At the r2SCAN+U+rVV10 level, MnKO2 in C2/m shows a D_calc of 4.09 g/cc and an energy above the convex hull of competing phases of 5 meV per atom. According to r2SCAN, TaMgLiO4 in Imma has a D_calc of 5.80 g/cc, an energy above the convex hull of competing phases of 75 meV per atom and an energy of cohesion of 6.11 eV/atom. At the PBE level, Al4NiZr2Si2 in I4/mmm shows a D_calc of 4.53 g/cc, an energy above the convex hull of competing phases of 66 meV per atom, an energy of cohesion of 4.99 eV/atom and a DOS at E_F of 0.35 per eV per atom. At the r2SCAN+U level, FeNiRb2O4 in I-4 shows a D_calc of 4.39 g/cc and an energy above the convex hull of competing phases of 24 meV per atom. According to r2SCAN, FeCuLu2O5 in Pmn21 has a D_calc of 7.74 g/cc, an energy above the convex hull of competing phases of 16 meV per atom and an energy of cohesion of 6.17 eV/atom. According to r2SCAN, InFeMnHf in F-43m has a D_calc of 10.06 g/cc, an energy above the convex hull of competing phases of 141 meV per atom, an energy of cohesion of 4.22 eV/atom and a DOS at E_F of 0.61 per eV per atom. At the optB86b-vdW level, LiSbO3 in R-3 shows a D_calc of 5.12 g/cc and an energy above the convex hull of competing phases of 23 meV per atom. According to r2SCAN, magnesium hexafluorozirconate in Cmcm has a D_calc of 2.75 g/cc and an energy of cohesion of 5.51 eV/atom. At the r2SCAN+U level, Tl3Fe2Mo2O13 in Cm shows a D_calc of 6.90 g/cc and an energy above the convex hull of competing phases of 147 meV per atom. According to r2SCAN, IrNi2Mn in P4/mmm has a D_calc of 12.47 g/cc, an energy above the convex hull of competing phases of 65 meV per atom, an energy of cohesion of 5.09 eV/atom and a DOS at E_F of 0.92 per eV per atom. According to r2SCAN+rVV10, MgSr2P2 in P21/c has a D_calc of 3.32 g/cc, an energy above the convex hull of competing phases of 25 meV per atom and an energy of cohesion of 3.77 eV/atom. At the PBE level, Au3Rb5O2 in Pbam shows a D_calc of 5.49 g/cc, an energy above the convex hull of competing phases of -7 meV per atom and an energy of cohesion of 2.65 eV/atom. At the r2SCAN+rVV10 level, ZnMoTeO6 in P21212 shows a D_calc of 5.51 g/cc, an energy above the convex hull of competing phases of 13 meV per atom and an energy of cohesion of 4.74 eV/atom. In experiments on it, the density is 5.3 g/cm³ (orthorhombic, directly measured, not from cell). According to r2SCAN+U, Pt2PdFeO6 in Cmmm has a D_calc of 9.60 g/cc and an energy above the convex hull of competing phases of 8 meV per atom. According to r2SCAN+U, Mo2CeBaO6 in P21 has a D_calc of 6.95 g/cc and an energy above the convex hull of competing phases of 34 meV per atom. According to r2SCAN+U, MnCoCuF6 in Pc has a D_calc of 4.85 g/cc and an energy above the convex hull of competing phases of 33 meV per atom. At the r2SCAN level, IrRh2Os2 in R-3m shows a D_calc of 18.51 g/cc, an energy above the convex hull of competing phases of 65 meV per atom, an energy of cohesion of 6.80 eV/atom and a DOS at E_F of 0.88 per eV per atom. According to r2SCAN, zinc sulfate in R-3 (without spin polarization) has a D_calc of 1.89 g/cc and an energy of cohesion of 4.15 eV/atom. In the lab, ZnSO4 (Pnma) shows a cohesive energy of 2389 kJ/mol (standard enthalpy of atomisation at 298 K). In the lab, ZnSO4 (zinkosite, Pnma) shows a density of 3.883 g/cm³ (298 K). According to r2SCAN+D4, ordered GeTe0.25Se0.75 in P3m1 has a D_calc of 5.41 g/cc and an energy above the convex hull of competing phases of 9 meV per atom. At the r2SCAN+rVV10 level, V2FeBeP2 in Pccm shows a D_calc of 5.70 g/cc, an energy above the convex hull of competing phases of 83 meV per atom, an energy of cohesion of 4.92 eV/atom and a DOS at E_F of 0.50 per eV per atom. At the r2SCAN+rVV10 level, scandium chromite in Pnma shows a D_calc of 4.89 g/cc and an energy of cohesion of 6.49 eV/atom. According to r2SCAN+U, U3WO12H3 in R3 has a D_calc of 7.22 g/cc. According to r2SCAN, AlMnNaAs2 in I-4m2 has a D_calc of 3.86 g/cc and an energy of cohesion of 3.29 eV/atom. According to r2SCAN, Co4Mg3Ge4 in Immm has a D_calc of 6.00 g/cc and a DOS at E_F of 0.57 per eV per atom.